Ga-site W near the a-HfO₂/a-InGa₃Zn₂O₈ interface, at a depth of 1.5 Å in amorphous InGa₃Zn₂O₈ from interface 1 by r²SCAN (remark: one site in one model; one charge is only metastable; includes a wider rearrangement of the stack) -> ε(+3/+2) − E_VBM, a-InGa₃Zn₂O₈ 2.76 eV